Computed values

Ba2PbF6 (barium lead fluoride) [Immm, No. 71], (100) facet, 8.6 Å film
functional: r²SCAN
ionization potential: 6.10 eV

CuTa2O6 [P-1], (001) surface, 5.9 Å film
functional: HSE12s
remark: not the ground state
ionization potential: 6.80 eV

Sn2Ge9Si [P3m1], Al substituting for Sn (site 1 of 2), 1 in 8
functional: r²SCAN
remark: doubtful: the moment doesn't fit the electron count, so bands are partly filled on this k-mesh
net spin moment of the cell: 0.555 μB
largest spin moment on one atom: 0.028 μB

(11-20)-oriented rhombohedral SrUO4 surface, 5.8 Å film
functional: HSE06
electron affinity: 2.10 eV

Mg3AuN (magnesium gold nitride) [Pm-3m, No. 221], neutral N vacancy (VN), 40-atom cell, from the pure elements
functional: r²SCAN
remark: doubtful
defect formation energy: 1.49 eV

AgF3 (silver fluoride) [Pnma, No. 62], (001) facet, 8.4 Å film
functional: GGA-PBEsol
surface energy: 0.37 J/m²

NaNdO2 (sodium neodymium oxide) [I4_1/amd, No. 141]
functional: PBEsol+SOC
density of states within about 0.2 eV of the Fermi level: 1.386 states/eV per atom
largest spin moment on one atom: 2.800 μB
largest orbital moment on one atom, in size: 2.730 μB

MoIr3 [P63/mmc], Si substituting for Ir, 1 in 18
functional: SevenNet-0 (machine-learned potential)
substitution energy: -0.47 eV

Y4P3Se [I4/mmm, No. 139]
functional: M06-SX
density of states within about 0.4 eV of the Fermi level: 0.177 states/eV per atom

(110)-oriented intermetallic TiCoAgAl surface [P4mm, No. 99], 4.0 Å film
functional: HSE06
remark: doubtful: it includes the strain energy of another functional's geometry
surface energy: 1.51 J/m²

(10-10)-oriented intermetallic MgAu4CuAl2 surface [R-3m, No. 166], 5.1 Å film
functional: GGA-PBEsol
remark: doubtful: the cells may differ in a second way, such as a distortion that only some of them made, so their differences needn't come from the stated change
work function: 4.53 eV

intermetallic BaSrZnBi2 [Cmc2_1, No. 36]
functional: r²SCAN
energy of formation: -0.89 eV per atom

(100)-oriented intermetallic SrPdNiAl5 surface [Imm2, No. 44], 10.1 Å film
functional: HSE06
density of states within about 0.2 eV of the Fermi level: 0.435 states/eV per atom

Cu2CdSnS3Se [Cm, No. 8], Bi on the Sn site (BiSn), 1 in 4
functional: GGA-PBEsol
calculated gap between filled and empty levels: 0.000 eV

intermetallic Sc4PtCu2Ga [R-3m, No. 166], W on the Sc site (WSc) (14-fold site), 1 in 16
functional: r²SCAN
substitution energy: 2.87 eV

Mg2Pd2Ga3 [C2/m], (001) surface, 12.4 Å film
functional: HSE06
calculated band gap: 0.00 eV

CoPtPdCu [P4mm], Fe substituting for Cu, 1 in 8
functional: r2SCAN+rVV10
density of states within about 0.4 eV of the Fermi level: 0.671 states/eV per atom
spin polarisation near the Fermi level: -53.07 %
net spin moment of the cell: 24.66 μB
largest spin moment on one atom: 3.482 μB

intermetallic Co3Pd2Ni3 [Pmmm, No. 47]
functional: GGA-PBEsol
volume: 11.6 Å³ per atom

GaAl5As6 [C222], Cd substituting for Al (site 1 of 3), 1 in 10
functional: r²SCAN
lattice constant a: 5.670 Å
lattice constant b: 17.32 Å
lattice constant c: 5.678 Å
mean distance from the doped site to its 4 nearest neighbours: 2.616 Å
change in volume per atom: 1.620 %

(101)-oriented intermetallic Ba5Ag surface [P4/mmm, No. 123], 8.1 Å film
functional: MACE-MPA-0 (machine-learned potential)
surface energy: 0.27 J/m²

Hf5S7Se3 [Cm], sheet, 1 layer
functional: rVV10
cleavage energy: 0.37 J/m²

In5SnSb3Te [P1]
functional: HSE06
calculated widest gap near the Fermi level: 0.210 eV
calculated gap between filled and empty levels: 0.210 eV

MnGaGe [I4/mmm]
functional: GGA-PBEsol
density of states within about 0.2 eV of the Fermi level: 0.602 states/eV per atom
spin polarisation near the Fermi level: -55.37 %
shear modulus (Hill average): 67.41 GPa
Young's modulus (Hill average): 172.9 GPa
elastic constant C11: 186.3 GPa
elastic constant C12: 121.9 GPa

ordered ZrSe0.5Te1.5 [Pm, No. 6]
functional: MS1
density of states within about 0.2 eV of the Fermi level: 0.185 states/eV per atom

IrIn6Se2S [P1, No. 1], Br on the Se site (BrSe) (5-fold site), 1 in 6
functional: optB88-vdW
remark: doubtful: it includes the strain energy of another functional's geometry
substitution energy: -0.82 eV

B2 PdCu, Re on the Cu site (ReCu), 1 in 16
functional: HSEsol
density of states within about 0.4 eV of the Fermi level: 0.296 states/eV per atom

Li2BaCd2Ge2 (lithium barium cadmium germanide) [R-3m, No. 166]
functional: GGA-PBEsol
density of states within about 0.2 eV of the Fermi level: 0.263 states/eV per atom

Ni3GeSi [P-6m2]
functional: GGA-PBEsol
lowest optical phonon at the zone centre (negative if imaginary): 133.8 cm⁻¹

intermetallic Sc2HfRh9 [P4/mmm, No. 123], Lu on the Sc site (LuSc), 1 in 8
functional: r2SCAN+SOC
density of states within about 0.4 eV of the Fermi level: 0.865 states/eV per atom

Au2In3Sb (gold indium antimonide) [P-4m2, No. 115], Zn on the Au site (ZnAu), 1 in 8
functional: GGA-PBEsol
density of states within about 0.4 eV of the Fermi level: 0.371 states/eV per atom

(010)-oriented Ga2SSe2 surface [Cm, No. 8], 5.6 Å film
functional: PET-OMat-S+D3(BJ) (machine-learned potential)
surface energy: 0.56 J/m²

MgNiSi (magnesium nickel silicide) [Pnma, No. 62], Cu on the Ni site (CuNi), 1 in 8
functional: rMS-RPBEl
density of states within about 0.4 eV of the Fermi level: 0.359 states/eV per atom